crystal & symmetry & method & result \\
\hline
Li(NH$_3$)$_2$NH$_2$ & C222$_1$, orthorhombic & r2SCAN+rVV10 shifted to the HSE06 gap & index of refraction for a-polarized light (589 nm) 1.58; n (E ∥ b, λ = 589 nm) 1.62; index of refraction along c at a wavelength of 589 nm 1.56 \\
C2H11N9O8 & Cc & r2SCAN+rVV10 shifted to the HSE06 gap & n (E ∥ b, λ = 589 nm) 1.53; n (λ = 589 nm, E at 6° to a) 1.74; refractive index (589 nm, nearly ⊥ ab plane) 1.79 \\
SrMgPaN3 & P21/m & r2SCAN shifted to the HSE06 gap & n (λ = 589 nm, E at 36° to a) 2.36; index of refraction at 589 nm for light polarized 48° from the c-axis 2.48; n (E ∥ b, λ = 589 nm) 2.60 \\
Al$_2$AmCl$_8$ & P2/c, monoclinic & r2SCAN+rVV10 shifted to the HSE06 gap & n (λ = 589 nm, E at 3° to a) 1.73; refractive index (589 nm, nearly ⊥ ab plane) 1.76; n (E ∥ b, λ = 589 nm) 1.76 \\
RbHgIrCl$_6$ & P312, trigonal & r2SCAN+rVV10 shifted to the HSE06 gap & refractive index perpendicular to the c axis at 589 nm 2.00; index of refraction along c at a wavelength of 589 nm 1.85 \\
Rb6O2BrCl & Cmmm & r2SCAN+rVV10 shifted to the HSE06 gap & index of refraction for a-polarized light (589 nm) 1.72; n (E ∥ b, λ = 589 nm) 1.74; index of refraction along c at a wavelength of 589 nm 1.72 \\
Cs$_5$AuBi$_2$ & R-3m, rhombohedral & r2SCAN+rVV10 shifted to the HSE06 gap & refractive index perpendicular to the c axis at 589 nm 3.32; index of refraction along c at a wavelength of 589 nm 5.31 \\
Cu$_6$MnTaS$_8$ & P-4m2, tetragonal & r2SCAN shifted to the HSE06 gap & refractive index perpendicular to the c axis at 589 nm 2.51; index of refraction along c at a wavelength of 589 nm 2.57 \\
CsBi(CO$_3$)$_2$ & C2/c, monoclinic & r2SCAN shifted to the HSE06 gap & index of refraction at 589 nm for light polarized 17° from the c-axis 1.73; n (E ∥ b, λ = 589 nm) 1.78; n (λ = 589 nm, E at 39° to a) 1.82 \\
Ba$_9$Y$_2$Si$_6$O$_{24}$ & R-3, rhombohedral & r2SCAN shifted to the HSE06 gap & refractive index perpendicular to the c axis at 589 nm 1.79; index of refraction along c at a wavelength of 589 nm 1.81 \\
CeYH2Br4 & P-6m2 & r2SCAN+rVV10 shifted to the HSE06 gap & refractive index perpendicular to the c axis at 589 nm 1.96; index of refraction along c at a wavelength of 589 nm 1.88 \\
KLiNp$_2$Cl$_8$ & P-1, triclinic & r2SCAN+rVV10 shifted to the HSE06 gap & n (λ = 589 nm, E at 36° to a) 1.70; refractive index at 589 nm in a direction 43° from the b axis 1.76; index of refraction at 589 nm for light polarized 18° from the c-axis 1.83 \\
TlBi(SO$_4$)$_2$ & R-3, rhombohedral & r2SCAN shifted to the HSE06 gap with spin–orbit coupling & refractive index perpendicular to the c axis at 589 nm 1.89; index of refraction along c at a wavelength of 589 nm 1.91 \\
TlInF$_6$ & P-31c, trigonal & r2SCAN shifted to the HSE06 gap & refractive index perpendicular to the c axis at 589 nm 1.57; index of refraction along c at a wavelength of 589 nm 1.59 \\
Mg$_2$TiTa$_2$O$_8$ & C2/c, monoclinic & r2SCAN+U shifted to the HSE06 gap & n (E ∥ b, λ = 589 nm) 1.85; index of refraction at 589 nm for light polarized 43° from the c-axis 1.97; n (λ = 589 nm, E at 42° to a) 2.26 \\
CaSeBr & C2/m, monoclinic & r2SCAN+rVV10 shifted to the HSE06 gap & n (E ∥ b, λ = 589 nm) 2.09; index of refraction at 589 nm for light polarized 3° from the c-axis 2.11; principal refractive index at 589 nm (axis close to the bc-plane normal) 2.50 \\
RbBiCu2Cl6 & R-3 & r2SCAN shifted to the HSE06 gap with spin–orbit coupling & refractive index perpendicular to the c axis at 589 nm 2.17; index of refraction along c at a wavelength of 589 nm 1.88 \\
Li$_4$PaS$_4$ & C2/m, monoclinic & r2SCAN shifted to the HSE06 gap & n (λ = 589 nm, E at 27° to a) 1.94; index of refraction at 589 nm for light polarized 62° from the c-axis 2.04; n (E ∥ b, λ = 589 nm) 2.07 \\
LiCl2 & P-1 & r2SCAN+rVV10 shifted to the HSE06 gap & n (λ = 589 nm, E at 37° to a) 1.61; index of refraction at 589 nm for light polarized 40° from the c-axis 1.63; refractive index at 589 nm in a direction 45° from the b axis 2.32 \\
MoNCl$_3$ (molybdenum(VI) nitride trichloride) & P-1, triclinic & r2SCAN+rVV10 shifted to the HSE06 gap & refractive index at 589 nm in a direction 35° from the b axis 2.35; index of refraction at 589 nm for light polarized 43° from the c-axis 2.47; n (λ = 589 nm, E at 11° to a) 2.62 \\
Cs$_3$Tm$_{11}$Te$_{18}$ & C2/m, monoclinic & r2SCAN+rVV10 shifted to the HSE06 gap & index of refraction at 589 nm for light polarized 40° from the c-axis 2.99; n (λ = 589 nm, E at 30° to a) 3.12; n (E ∥ b, λ = 589 nm) 3.21 \\
LiAgThSe$_3$ & Cmcm, orthorhombic & r2SCAN+rVV10 shifted to the HSE06 gap & index of refraction for a-polarized light (589 nm) 2.96; n (E ∥ b, λ = 589 nm) 2.82; index of refraction along c at a wavelength of 589 nm 2.88 \\
Li$_2$B$_6$O$_9$F$_2$ & Cc, monoclinic & r2SCAN shifted to the HSE06 gap & n (λ = 589 nm, E at 20° to a) 1.48; n (E ∥ b, λ = 589 nm) 1.51; index of refraction at 589 nm for light polarized 22° from the c-axis 1.54 \\
CeMoBO6 & P21/c & r2SCAN+U shifted to the HSE06 gap & n (E ∥ b, λ = 589 nm) 2.02; refractive index at 589 nm normal to the ab plane 2.03; index of refraction for a-polarized light (589 nm) 2.04 \\